Simulation summary

crystal  space group  method  D(E) averaged from about 0.2 eV below to about 0.2 eV above E$_F$ [states/eV per atom]
orthorhombic Ti$_4$CN$_3$  Cmmm  vdW-DF3-opt1  0.370